Simulation summary

| crystal | space group | case | theory | remark | E_surf [J/m^2] |
|---|---|---|---|---|---|
| (100)-oriented TiGaSb surface | Fdd2 | 3.9 Å thick film | PBEsol | - | 1.24 |
| (010)-oriented Bi₂Sb₂SeTe₅ surface | Cm | 8.6 Å thick film | PET-OMAD-S (machine-learned potential) | - | 0.40 |
| (0001)-oriented D019 Ti₃In surface | - | 4.7 Å thick film | PBEsol | - | 1.80 |
| (112̄0)-oriented TaNbCN surface | R3m | 7.9 Å thick film | PET-OMat-S (machine-learned potential) | - | 2.52 |
| NaBiO2 | C2/c | (001) surface, 9.6 Å film | PBE | - | 0.32 |
| CsCl-type CsI | Pm-3m | (110) surface, 13.2 Å film | PBE | - | 0.10 |
| (010)-oriented PdNiSi₂ surface | P2₁/m | 6.8 Å thick film | PBE | - | 1.52 |
| (110)-oriented chalcopyrite beryllium silicon nitride surface | - | 10.1 Å thick film | RPBE | doubtful: it includes the strain energy of another functional's geometry | 2.21 |
| ZnSnO₃ (zinc metastannate) | C2/m | (001) slab, 12.0 Å thick film | SevenNet-0 (machine-learned potential) | - | 0.55 |
| (112̄0)-oriented AlBN₂ surface | R3m | 5.7 Å thick film | PBE | - | 0.64 |
| (0001)-oriented corundum-type indium(III) oxide surface | R3̄c | 7.3 Å thick film | PET-MAD-S 1.6 (machine-learned potential) | - | 1.32 |
| Mg2SnSiN4 | I-4 | (100) surface, 11.8 Å film | PW91 | doubtful: it includes the strain energy of another functional's geometry | 2.80 |